* cycloocta-1,5-diene adlayer on Rh(111), 1.57 nm² cell, cod: 1,5-cyclooctadiene: r2SCAN+rVV10//rev-vdW-DF2 (remark: not checked against measurements; a forced packing, past saturation; the slab's lower magnetic state isn't used) ΔE_ads per adsorbate (mean, 3.8 nm^-2, negative = exothermic) -1.47 eV, ΔE_ads per adsorbate (mean, 4.5 nm^-2, negative = exothermic) -0.43 eV
* NO/Mo(321), 1.11 nm² cell: r2SCAN+rVV10//rev-vdW-DF2 ΔE_ads per adsorbate (mean, 5.4 nm^-2, negative = exothermic) -3.86 eV, ΔE_ads per adsorbate (mean, 9.0 nm^-2, negative = exothermic) -3.63 eV, ΔE_ads per adsorbate (mean, 10.8 nm^-2, negative = exothermic) -3.61 eV, ΔE_ads per adsorbate (mean, 16.2 nm^-2, negative = exothermic) -2.71 eV
* molecularly adsorbed ethylbenzene layer on ruthenium (0001), 1.02 nm² cell, PhEt: ethylbenzene: rev-vdW-DF2 (remark: not checked against measurements) ΔE_ads per adsorbate (mean, 1.0 nm^-2, negative = exothermic) -2.62 eV, ΔE_ads per adsorbate (mean, 2.0 nm^-2, negative = exothermic) -2.17 eV, ΔE_ads per adsorbate (mean, 2.9 nm^-2, negative = exothermic) -1.51 eV